DFT results

rev-vdW-DF2 run on Pb2GaI5 (P3m1) finished: magnetization M = 0.00 Bohr magnetons per atom
r2SCAN+U+rVV10 run on CsMnCrBr6 (F-43m) finished: magnetization M = 0.89 Bohr magnetons per atom
r2SCAN run on Cs2W2O7 (P21/c) finished: magnetization M = 0.00 Bohr magnetons per atom
r2SCAN run on Zr3SiC2 (#194) finished: magnetization M = 0.00 Bohr magnetons per atom
PBEsol run on Zr2NbP3 (P63/mmc) finished: magnetization M = 0.00 Bohr magnetons per atom
r2SCAN run on TaMoN2 (#187) finished: magnetization M = 0.00 Bohr magnetons per atom
r2SCAN run on LaPt3Al2 (P6/mmm) finished: magnetization M = 0.00 Bohr magnetons per atom
r2SCAN run on Ca3PN (#167) finished: magnetization M = 0.00 Bohr magnetons per atom
PBEsol run on MoO3·H2O (#4) finished: magnetization M = 0.00 Bohr magnetons per atom
r2SCAN run on Li2PtGa2 (#166) finished: magnetization M = 0.00 Bohr magnetons per atom
r2SCAN run on cubic perovskite CsSrF3 finished: magnetization M = 0.00 Bohr magnetons per atom
r2SCAN+D4 run on GaGeS (R-3m) finished: magnetization M = 0.00 Bohr magnetons per atom
r2SCAN run on PtB (#194) finished: magnetization M = 0.00 Bohr magnetons per atom
PBEsol run on LiAu3Al4Ge (#44) finished: magnetization M = 0.00 Bohr magnetons per atom
r2SCAN run on Sc2B3H (#166) finished: magnetization M = 0.00 Bohr magnetons per atom
r2SCAN+rVV10 run on SnTe (#166) finished: magnetization M = 0.00 Bohr magnetons per atom
PBEsol run on NaSn2As3 (#36) finished: magnetization M = 0.00 Bohr magnetons per atom
PBEsol run on PaPt5Si (#123) finished: magnetization M = 0.00 Bohr magnetons per atom
PBEsol run on beta-B2O3 finished: magnetization M = 0.00 Bohr magnetons per atom
r2SCAN+rVV10 run on Pb2PoSe (R-3m) finished: magnetization M = 0.00 Bohr magnetons per atom
r2SCAN+rVV10 run on In5Sb (#111) finished: magnetization M = 0.00 Bohr magnetons per atom
r2SCAN+rVV10 run on KSi4(SeH)3Se7 (#146) finished: magnetization M = 0.00 Bohr magnetons per atom
r2SCAN+rVV10 run on Cs3AuO (#194) finished: magnetization M = 0.00 Bohr magnetons per atom
r2SCAN+rVV10 run on CsVF6 (#148) finished: magnetization M = 0.00 Bohr magnetons per atom
r2SCAN+rVV10 run on Ca3Sb2Te2S4 (#166) finished: magnetization M = 0.00 Bohr magnetons per atom
r2SCAN run on MgNi2Ga (#225) finished: magnetization M = 0.00 Bohr magnetons per atom
r2SCAN run on ZrPdAl (#189) finished: magnetization M = 0.00 Bohr magnetons per atom
HSE06+D3 run on Ba5O4(OH)2 (#164) finished: magnetization M = 0.00 Bohr magnetons per atom
r2SCAN run on AgSbP2S6 (#148) finished: magnetization M = 0.00 Bohr magnetons per atom
r2SCAN run on Rb2TiO3 (#63) finished: magnetization M = 0.00 Bohr magnetons per atom
r2SCAN run on La2PtH4 (#139) finished: magnetization M = 0.00 Bohr magnetons per atom
r2SCAN+rVV10 run on Tl2ThSnTe4 (#13) finished: magnetization M = 0.00 Bohr magnetons per atom